## amorphous Si3N4 with 4.3 NH2 and 4.3 NH per nm², reaction CoCp(CO)2 → Co(C5H5)(CO)* + CO (CoCp(CO)2 = dicarbonyl(cyclopentadienyl)cobalt), 1.16 nm² cell, gas at 10 Pa
transition-state theory on r²SCAN+rVV10 results
remark: this method missed its lab check on sticking probabilities; a spin crossing wasn't calculated; its edge-sharing tetrahedra may be unusually reactive; its electronic state is in doubt; one patch of a glass that a learned potential made; the slab has a lower form; with estimated vibrations
log10 of the net rate per site in s⁻¹ at 150 °C, ignoring competing reactions: -10.6
log10 of the net rate per site in s⁻¹ at 250 °C, ignoring competing reactions: -8.9
log10 of the net rate per site in s⁻¹ at 350 °C, ignoring competing reactions: -7.8
log10 of the net rate per site in s⁻¹ at 450 °C, ignoring competing reactions: -6.9

## amorphous HfO2 with 6.7 OH per nm², reaction O-H* + MoO2Cl2 → O-MoO2Cl* + HCl at a full inhibitor layer of aniline (bound by aniline + OH* → C6H6N* + H2O; 4.2 per nm²), 1.19 nm² cell, gas at 10 Pa
transition-state theory on r²SCAN+rVV10 results
remark: not checked against measurements; an unconfirmed saddle; one patch of a glass that a learned potential made; with estimated vibrations
log10 of the net rate per site in s⁻¹ at 250 °C, ignoring competing reactions: -2.1
log10 of the net rate per site in s⁻¹ at 400 °C, ignoring competing reactions: -2.1
log10 of the net rate per site in s⁻¹ at 550 °C, ignoring competing reactions: -2.0

## Mo(110) (clean surface), reaction Mo(NMe2)4 → C8H23MoN4* + H* (by C-H scission; Mo(NMe2)4 = tetrakis(dimethylamido)molybdenum) at a full inhibitor layer of (dimethylamino)trimethylsilane (bound by SiMe3(NMe2) → SiC5H14N* + ½ H2; 2.0 per nm²), cell footprint 1.54 nm², gas pressure set to 10 Pa
transition-state theory on rev-vdW-DF2//r²SCAN+rVV10 results
remark: not checked against measurements; assumes that the H is carried off; with estimated vibrations
log10 of the net rate per site in s⁻¹ at 150 °C, ignoring competing reactions: -14.6
log10 of the net rate per site in s⁻¹ at 250 °C, ignoring competing reactions: -12.8
log10 of the net rate per site in s⁻¹ at 350 °C, ignoring competing reactions: -11.6

## bare Ru(0001), reaction Ru(tmm)(CO)3 → Ru(tmm)(CO)3* (between the inhibitors; Ru(tmm)(CO)3 = tricarbonyl(trimethylenemethane)ruthenium) at a full inhibitor layer of pivalic acid (bound by tBuCOOH → C5H9O2* + ½ H2; 3.8 per nm²), less one molecule per cell,, 1.57 nm² cell, gas at 10 Pa
transition-state theory on r²SCAN+rVV10 results
remark: not checked against measurements; from a constrained structure, not a true saddle; the inhibitors move aside, over an unknown barrier; the top may be a constrained point on the way into the layer; with estimated vibrations
log10 of the net rate per site in s⁻¹ at 150 °C, ignoring competing reactions: -3.1
log10 of the net rate per site in s⁻¹ at 250 °C, ignoring competing reactions: -2.8
log10 of the net rate per site in s⁻¹ at 350 °C, ignoring competing reactions: -2.6

## TiN(100) (clean surface), reaction Mo(C6H6)2 → C12H11Mo* + H* (by C-H scission, on the surface's metal atoms) at a full inhibitor layer of aniline (bound by aniline → C6H6N* + ½ H2; 4.5 per nm²), less one molecule per cell,, cell footprint 1.78 nm², gas pressure set to 10 Pa
transition-state theory on optB88-vdW//r²SCAN+rVV10 results
remark: not checked against measurements; a structure isn't fully relaxed; assumes that the H is carried off; other bonds change too; with estimated vibrations
log10 of the net rate per site in s⁻¹ at 150 °C, ignoring competing reactions: -1.6
log10 of the net rate per site in s⁻¹ at 250 °C, ignoring competing reactions: -1.0
log10 of the net rate per site in s⁻¹ at 350 °C, ignoring competing reactions: -0.8

## Ge(100)-(2×1) with two H per dimer, one on each dimer atom, reaction Ge-H* + SiH3Cl → Ge-SiH3* + HCl, cell footprint 1.28 nm², gas pressure set to 10 Pa
transition-state theory on r²SCAN+rVV10 results
remark: this method missed its lab check on sticking probabilities; with estimated vibrations
log10 of the net rate per site in s⁻¹ at 150 °C, ignoring competing reactions: -15.5
log10 of the net rate per site in s⁻¹ at 250 °C, ignoring competing reactions: -12.2
log10 of the net rate per site in s⁻¹ at 350 °C, ignoring competing reactions: -9.9
log10 of the net rate per site in s⁻¹ at 450 °C, ignoring competing reactions: -8.2

## amorphous Al2O3 with 7.2×10¹⁴ OH/cm², reaction O-H* + Hf(OtBu)4 → O-Hf(OtBu)3* + tBuOH (Hf(OtBu)4 = tetrakis(tert-butoxo)hafnium), cell footprint 2.22 nm², gas pressure set to 10 Pa
transition-state theory on rev-vdW-DF2//r²SCAN+rVV10 results
remark: this method missed its lab check on sticking probabilities; an approximate top, which may be no true saddle; includes a surface proton's move; one patch of a glass that a learned potential made; other bonds change too; the slab has a lower form
log10 of the net rate per site in s⁻¹ at 150 °C, ignoring competing reactions: 4.1
log10 of the net rate per site in s⁻¹ at 250 °C, ignoring competing reactions: 4.0
log10 of the net rate per site in s⁻¹ at 350 °C, ignoring competing reactions: 2.6
log10 of the net rate per site in s⁻¹ at 450 °C, ignoring competing reactions: 1.0

## bare Cu(111), reaction RuO4 → RuO3* + O* at a full inhibitor layer of HCOOH (bound by HCOOH → CHO2* + ½ H2; 6.7 per nm²), 1.48 nm² cell, gas at 10 Pa
transition-state theory on rev-vdW-DF2//r²SCAN+rVV10 results
remark: not checked against measurements; a surface atom is drawn up, over an unknown barrier; an unconfirmed saddle; the inhibitors move aside, over an unknown barrier; the product can fall back, so it assumes a further step that takes 1 s; with estimated vibrations
log10 of the net rate per site in s⁻¹ at 150 °C, ignoring competing reactions: -7.6
log10 of the net rate per site in s⁻¹ at 250 °C, ignoring competing reactions: -8.5
log10 of the net rate per site in s⁻¹ at 350 °C, ignoring competing reactions: -9.1

## W(110) (clean surface), reaction Si(OH)(OtBu)3 → Si(OtBu)3* + OH* (Si(OH)(OtBu)3 = tris(tert-butoxy)(hydroxy)silane), cell footprint 1.13 nm², gas pressure set to 10 Pa
transition-state theory on r²SCAN+rVV10 results
remark: this method missed its lab check on sticking probabilities; crowded by its periodic images; the adsorbed molecule has a nearly broken bond; the product can fall back, so it assumes a further step that takes 1 s; the saddle may be that of another motion
log10 of the net rate per site in s⁻¹ at 150 °C, ignoring competing reactions: 4.2
log10 of the net rate per site in s⁻¹ at 250 °C, ignoring competing reactions: 4.1
log10 of the net rate per site in s⁻¹ at 350 °C, ignoring competing reactions: 4.0
log10 of the net rate per site in s⁻¹ at 450 °C, ignoring competing reactions: 2.0

## amorphous SiO2 with 4.1 OH per nm², reaction O-H* + Zr(NMe2)4 → O-Zr(NMe2)3* + HNMe2 (Zr(NMe2)4 = tetrakis(dimethylamido)zirconium) at a full inhibitor layer of (dimethylamino)trimethylsilane (bound by SiMe3(NMe2) + H* → SiC3H9* + C2H7N; 2.8 per nm²), less one molecule per cell,, 1.45 nm² cell, gas at 10 Pa
transition-state theory on rev-vdW-DF2//r²SCAN+rVV10 results
remark: not checked against measurements; from a constrained structure, not a true saddle; one patch of a glass that a learned potential made; the slab has a lower form; with estimated vibrations
log10 of the net rate per site in s⁻¹ at 150 °C, ignoring competing reactions: -2.5
log10 of the net rate per site in s⁻¹ at 250 °C, ignoring competing reactions: -3.0
log10 of the net rate per site in s⁻¹ at 350 °C, ignoring competing reactions: -3.4

## W native oxide, modeled as a-WO3 with 4.1 OH/nm², reaction MoCl5 → MoCl4* + Cl* at a full inhibitor layer of butylphosphonic acid (bound by BuPO3H2 + OH* → PC4H10O3* + H2O; 1.4 per nm²), less one molecule per cell,, cell footprint 1.46 nm², gas pressure set to 10 Pa
transition-state theory on optB88-vdW//r²SCAN+rVV10 results
remark: not checked against measurements; an unconfirmed saddle; one patch of a glass that a learned potential made; the product can fall back, so it assumes a further step that takes 1 s; with estimated vibrations
log10 of the net rate per site in s⁻¹ at 250 °C, ignoring competing reactions: -4.0
log10 of the net rate per site in s⁻¹ at 400 °C, ignoring competing reactions: -6.1
log10 of the net rate per site in s⁻¹ at 550 °C, ignoring competing reactions: -7.4

## Co(0001) (clean surface), reaction Ru(tmm)(CO)3 → C7H5O3Ru* + H* (by C-H scission; Ru(tmm)(CO)3 = tricarbonyl(trimethylenemethane)ruthenium) at a full inhibitor layer of 3-hexyne (bound by hexyne → C6H9* + ½ H2; 3.4 per nm²), cell footprint 1.47 nm², gas pressure set to 10 Pa
transition-state theory on rev-vdW-DF2//r²SCAN+rVV10 results
remark: not checked against measurements; assumes that the H is carried off; from a constrained structure, not a true saddle; the top may be a constrained point on the way into the layer; with estimated vibrations
log10 of the net rate per site in s⁻¹ at 150 °C, ignoring competing reactions: -27.1
log10 of the net rate per site in s⁻¹ at 250 °C, ignoring competing reactions: -22.4
log10 of the net rate per site in s⁻¹ at 350 °C, ignoring competing reactions: -19.1

## Cu2O(100) model of the Cu native oxide, with 5.6 bridging OH sites per nm², reaction O-H* + HfCl4 → O-HfCl3* + HCl at a full inhibitor layer of aniline (bound by aniline + OH* → C6H6N* + H2O; 4.2 per nm²), cell footprint 1.43 nm², gas pressure set to 10 Pa
transition-state theory on rev-vdW-DF2//r²SCAN+rVV10 results
remark: not checked against measurements; with estimated vibrations
log10 of the net rate per site in s⁻¹ at 150 °C, ignoring competing reactions: -19.3
log10 of the net rate per site in s⁻¹ at 250 °C, ignoring competing reactions: -15.6
log10 of the net rate per site in s⁻¹ at 350 °C, ignoring competing reactions: -13.1

## amorphous MoO3 slab with a surface OH density of 4.1 per nm², modeling the native oxide on molybdenum, reaction O-H* + MoCl5 → O-MoCl4* + HCl at a full inhibitor layer of aniline (bound by aniline + OH* → C6H6N* + H2O; 2.7 per nm²), cell footprint 1.46 nm², gas pressure set to 10 Pa
transition-state theory on optB88-vdW//r²SCAN+rVV10 results
remark: not checked against measurements; a higher saddle may lie on the way; a structure isn't fully relaxed; from a constrained structure, not a true saddle; one patch of a glass that a learned potential made; with estimated vibrations
log10 of the net rate per site in s⁻¹ at 250 °C, ignoring competing reactions: 4.1
log10 of the net rate per site in s⁻¹ at 400 °C, ignoring competing reactions: 3.7
log10 of the net rate per site in s⁻¹ at 550 °C, ignoring competing reactions: 3.1

## native cobalt oxide, modelled as wurtzite CoO(0001) with 5.7 bridging OH/nm², reaction [C2H3O2]* + Hf(NMe2)4 → NMe2* + [C2H3O2]Hf(NMe2)3* (Hf(NMe2)4 = tetrakis(dimethylamido)hafnium) at a full inhibitor layer of acetic acid (bound by AcOH + OH* → C2H3O2* + H2O; 5.7 per nm²), less one molecule per cell,, cell footprint 1.40 nm², gas pressure set to 10 Pa
transition-state theory on HSE06-D3(BJ)//r²SCAN+rVV10 results
remark: not checked against measurements; from a constrained structure, not a true saddle; other bonds change too; the product can fall back, so it assumes a further step that takes 1 s; the top may be a constrained point on the way into the layer; with estimated vibrations
log10 of the net rate per site in s⁻¹ at 150 °C, ignoring competing reactions: -26.9
log10 of the net rate per site in s⁻¹ at 250 °C, ignoring competing reactions: -23.2
log10 of the net rate per site in s⁻¹ at 350 °C, ignoring competing reactions: -21.5

## hydroxylated (-111) surface of monoclinic ZrO2, with 4.5 bridging OH groups per nm², reaction O-H* + Hf(MeCp)2Me2 → O-Hf(MeCp)2Me* + CH4 (Hf(MeCp)2Me2 = dimethylbis(methylcyclopentadienyl)hafnium), cell footprint 1.33 nm², gas pressure set to 10 Pa
transition-state theory on rev-vdW-DF2//r²SCAN+rVV10 results
remark: this method missed its lab check on sticking probabilities; a lower path may exist
log10 of the net rate per site in s⁻¹ at 150 °C, ignoring competing reactions: 2.6
log10 of the net rate per site in s⁻¹ at 250 °C, ignoring competing reactions: 1.7
log10 of the net rate per site in s⁻¹ at 350 °C, ignoring competing reactions: 1.0
log10 of the net rate per site in s⁻¹ at 450 °C, ignoring competing reactions: 0.6